When rhombohedral Cu₂PtLa (space group R3m) is calculated with PET-OMat-S (machine-learned potential), the elastic constant C44 is 22.46 GPa, the Poisson's ratio (Hill average) is 0.343, the longitudinal speed of sound in a polycrystal is 3.483 km/s, the transverse speed of sound in a polycrystal is 1.701 km/s and the elastic Debye temperature is 210.6 K.

When hexagonal Pd₅Co (space group P6̄2m) is calculated with SevenNet-0 (machine-learned potential), the elastic constant C44 is 34.51 GPa, the Poisson's ratio (Hill average) is 0.391, the longitudinal speed of sound in a polycrystal is 4.525 km/s, the transverse speed of sound in a polycrystal is 1.915 km/s and the elastic Debye temperature is 262.2 K.

When trigonal IrLiTe₂ (space group P3̄m1) is calculated with PET-OMAD-S (machine-learned potential), the elastic constant C44 is 31.15 GPa, the Poisson's ratio (Hill average) is 0.241, the longitudinal speed of sound in a polycrystal is 3.229 km/s, the transverse speed of sound in a polycrystal is 1.885 km/s and the elastic Debye temperature is 225.6 K.

When hexagonal Al₃NiPtCuZr₃ (space group P6̄) is calculated with EAM (force field), the elastic constant C44 is 46.53 GPa, the Poisson's ratio (Hill average) is 0.417, the longitudinal speed of sound in a polycrystal is 4.390 km/s, the transverse speed of sound in a polycrystal is 1.654 km/s and the elastic Debye temperature is 216.3 K.

We ran PET-MAD-S 1.6 (machine-learned potential) on trigonal WCaF₆ (space group P312) and found that its elastic constant C44 is 30.04 GPa, its Poisson's ratio (Hill average) is 0.330, its longitudinal speed of sound in a polycrystal is 3.311 km/s, its transverse speed of sound in a polycrystal is 1.670 km/s and its elastic Debye temperature is 224.5 K.

We ran rVV10 on trigonal ZrTiSeTe₃ (space group P3m1) and found that its elastic constant C44 is 5.38 GPa and its Poisson's ratio (Hill average) is 0.325.

When cubic InZnLaCa (space group F4̄3m) is calculated with GGA-PBEsol, the elastic constant C44 is 37.05 GPa, the Drude plasma energy (mean over directions) is 3.293 eV, the resistivity times mean free path, ρλ (mean over directions) is 23.54 10⁻¹⁶ Ω m², the Poisson's ratio (Hill average) is 0.254, the longitudinal speed of sound in a polycrystal is 3.877 km/s and the transverse speed of sound in a polycrystal is 2.226 km/s.

When rhombohedral Ga₂CuLa (space group R3̄m) is calculated with PET-OMAD-S (machine-learned potential), the elastic constant C44 is 43.30 GPa, the Poisson's ratio (Hill average) is 0.292, the longitudinal speed of sound in a polycrystal is 4.120 km/s, the transverse speed of sound in a polycrystal is 2.233 km/s and the elastic Debye temperature is 273.3 K.

We ran PET-MAD-S 1.6 (machine-learned potential) on rhombohedral YLaGeSe (space group R3m) and found that its elastic constant C44 is 44.40 GPa, its Poisson's ratio (Hill average) is 0.243, its longitudinal speed of sound in a polycrystal is 4.301 km/s, its transverse speed of sound in a polycrystal is 2.506 km/s and its elastic Debye temperature is 273.7 K.

When trigonal Zn₂HgSSe₂ (space group P3m1) is calculated with GGA-PBEsol, the elastic constant C44 is 20.48 GPa, the Poisson's ratio (Hill average) is 0.337, the longitudinal speed of sound in a polycrystal is 3.843 km/s, the transverse speed of sound in a polycrystal is 1.906 km/s and the elastic Debye temperature is 223.2 K.

We ran PET-MAD-S 1.6+D3(BJ) (machine-learned potential) on tetragonal Cd₂AsAt (space group I4̄2d) and found that its elastic constant C44 is 9.51 GPa, its highest zone-centre vibration of the computed cell is 252.2 cm⁻¹, its Poisson's ratio (Hill average) is 0.395, its longitudinal speed of sound in a polycrystal is 2.626 km/s, its transverse speed of sound in a polycrystal is 1.095 km/s and its elastic Debye temperature is 113.5 K.

When cubic RhCa₂ (space group Fm3̄m) is calculated with GGA-PBEsol, the elastic constant C44 is 7.79 GPa, the Poisson's ratio (Hill average) is 0.339, the longitudinal speed of sound in a polycrystal is 4.122 km/s, the transverse speed of sound in a polycrystal is 2.037 km/s and the elastic Debye temperature is 228.6 K.

We ran PET-OMat-S (machine-learned potential) on Y4ZnSi3 (space group P4/mmm) and found that its elastic constant C44 is 18.64 GPa, its Poisson's ratio (Hill average) is 0.375, its longitudinal speed of sound in a polycrystal is 4.434 km/s, its transverse speed of sound in a polycrystal is 1.985 km/s and its elastic Debye temperature is 238.5 K.

We ran PET-OMAD-S (machine-learned potential) on PdCu2Al (space group P4/mmm) and found that its elastic constant C44 is 83.91 GPa and its Poisson's ratio (Hill average) is 0.329.

We ran PET-OMat-S (machine-learned potential) on Ti2Ru4NiAl3 (space group P4mm) and found that its elastic constant C44 is 85.34 GPa, its Poisson's ratio (Hill average) is 0.279, its longitudinal speed of sound in a polycrystal is 6.435 km/s, its transverse speed of sound in a polycrystal is 3.562 km/s and its elastic Debye temperature is 492.7 K.

When rhombohedral In₇P₄As₃ (space group R3m) is calculated with GGA-PBEsol, the elastic constant C44 is 25.77 GPa, the Poisson's ratio (Hill average) is 0.294, the Vickers hardness (empirical estimate) is 4.429 GPa, the longitudinal speed of sound in a polycrystal is 4.417 km/s, the transverse speed of sound in a polycrystal is 2.387 km/s and the elastic Debye temperature is 265.9 K.

When Zr3VIn2C2 (space group P3m1) is calculated with PET-MAD-S 1.6 (machine-learned potential), the elastic constant C44 is 68.26 GPa, the Poisson's ratio (Hill average) is 0.210, the longitudinal speed of sound in a polycrystal is 5.355 km/s, the transverse speed of sound in a polycrystal is 3.243 km/s and the elastic Debye temperature is 414.4 K.

When trigonal La₃As₂Sb (space group P3̄m1) is calculated with MACE-MPA-0 (machine-learned potential), the elastic constant C44 is 48.58 GPa, the Poisson's ratio (Hill average) is 0.232, the longitudinal speed of sound in a polycrystal is 4.217 km/s, the transverse speed of sound in a polycrystal is 2.490 km/s and the elastic Debye temperature is 259.9 K.

When trigonal CdCa₂Te₃ (space group P3̄m1) is calculated with PET-MAD-S 1.6 (machine-learned potential), the elastic constant C44 is 23.41 GPa, the Poisson's ratio (Hill average) is 0.289, the longitudinal speed of sound in a polycrystal is 3.756 km/s, the transverse speed of sound in a polycrystal is 2.044 km/s and the elastic Debye temperature is 216.1 K.

When trigonal CrSrF₆ (space group P312) is calculated with GGA-PBEsol, the elastic constant C44 is 30.28 GPa, the largest spin moment on one atom is 1.903 μB, the Poisson's ratio (Hill average) is 0.349, the longitudinal speed of sound in a polycrystal is 3.846 km/s, the transverse speed of sound in a polycrystal is 1.853 km/s and the elastic Debye temperature is 249.0 K.

When hcp Fe (space group P6₃/mmc) is calculated with PET-OMAD-S (machine-learned potential), the elastic constant C44 is 154.0 GPa, the Poisson's ratio (Hill average) is 0.260, the longitudinal speed of sound in a polycrystal is 7.565 km/s, the transverse speed of sound in a polycrystal is 4.311 km/s and the elastic Debye temperature is 666.3 K. Experiment gives Fe (Im-3m) a longitudinal speed of sound of 5900 m/s, or 5.9 km/s (typical value) and a transverse speed of sound of 3224 m/s (293 K). Experiment gives Fe (phase not stated) a Debye temperature of 470 K (low temperature limit). Experiment gives Fe (α, Im-3m) a Poisson's ratio of 0.28 (293 K).

We ran Stillinger-Weber (force field) on Zn2Hg3Te5 (space group I-4m2) and found that its elastic constant C44 is 17.83 GPa, its Poisson's ratio (Hill average) is 0.343, its longitudinal speed of sound in a polycrystal is 3.062 km/s, its transverse speed of sound in a polycrystal is 1.495 km/s and its elastic Debye temperature is 158.4 K.

When trigonal Ga₃PtSc₂ (space group P3m1) is calculated with PET-MAD-S 1.6 (machine-learned potential), the elastic constant C44 is 56.95 GPa, the Poisson's ratio (Hill average) is 0.288, the longitudinal speed of sound in a polycrystal is 4.493 km/s, the transverse speed of sound in a polycrystal is 2.452 km/s and the elastic Debye temperature is 310.5 K.

We ran PBEsol+SOC on tetragonal Hg₂CdSeTe₂ (space group I4̄m2) and found that its elastic constant C44 is 19.36 GPa, its Poisson's ratio (Hill average) is 0.359, its longitudinal speed of sound in a polycrystal is 2.955 km/s, its transverse speed of sound in a polycrystal is 1.385 km/s and its elastic Debye temperature is 145.8 K.